Simulation summary

r2SCAN run on alpha-AlF3 (R-3c), F 1s core level, reference: LiF, in space group 225 finished: XPS chemical shift = 0.86 eV, initial-state BE shift = 0.55 eV, final-state contribution to the CLS = 0.31 eV
HSE06 + spin-orbit coupling run on CuAlZrS₄ (#74) finished: undoped electrical conductivity over relaxation time at 600 K = 0.0011 ×10¹⁸ per Ω m s, undoped electrical conductivity over relaxation time at 900 K = 0.034 ×10¹⁸ per Ω m s
r2SCAN run on Al₅P₃Se₃ (#25) (remark: signs depend on the cell's orientation) finished: lattice-mediated part of the Pockels coefficient r51 = -0.13 pm/V, lattice-mediated part of the Pockels coefficient r23 = 0.41 pm/V, lattice-mediated part of the Pockels coefficient r42 = 0.42 pm/V, lattice-mediated part of the Pockels coefficient r13 = -0.39 pm/V, lattice-mediated part of the Pockels coefficient r33 = 0.03 pm/V
r2SCAN run on Pd₇Se₂ (#14) finished: percent change in lattice parameter a per 1% change in volume = 0.38, relative change in lattice constant b (%) for a volume expansion of 1% = 0.22, Δc/c_0 in percent at a ΔV/V_0 of 1% = 0.39
HSE06 + spin-orbit coupling run on defect chalcopyrite HgGa₂S₄, holes finished: Seebeck coefficient (1e+18 cm⁻³ doping, 900 K) = 802 μV/K, Seebeck coefficient (1e+19 cm⁻³ doping, 900 K) = 603 μV/K, Seebeck coefficient (1e+20 cm⁻³ doping, 900 K) = 406 μV/K, Seebeck coefficient (1e+21 cm⁻³ doping, 900 K) = 212 μV/K
r2SCAN+rVV10 run on Ba2CaAl2As4 (C2/m), at 300 K finished: κ_L = 2.8 W/m-K, lattice thermal conductivity without isotope scattering = 2.9 W/m-K, polycrystalline lattice thermal conductivity (100 nm grain size) = 2.0 W/m-K, phonon thermal diffusivity D_ph = 2.0 mm²/s, C_V per unit volume = 1.46 MJ/(m³ K), anharmonic phonon line width in % of frequency (heat-capacity-weighted average) = 1.4
r2SCAN + spin-orbit coupling run on tetragonal CsAuCl3 perovskite (I4/mmm) (remark: The undoped crystal's own electrons and holes change the coefficient by 10 μV/K or more up to 10¹⁸ per cm³ at 600 K and up to 10¹⁹ at 900 K, and the second set's often at heavier doping and lower temperature too. Those values, of which some even have their sign reversed, hang on the gap, and on giving electrons and holes the same relaxation time. r2SCAN usually makes a gap too narrow. HSE06 gives these bands a gap of 0.94 eV) finished: S (undoped, 300 K) = -77 μV/K, S (undoped, 600 K) = -52 μV/K, S (undoped, 900 K) = -39 μV/K
r2SCAN run on Ca₂Ni₂Rh (#71) finished: a-axis resistivity at room temperature = 9.4 μΩ·cm, electrical resistivity along the b axis at room temperature = 11 μΩ·cm, ρ_c(300 K) = 47 μΩ·cm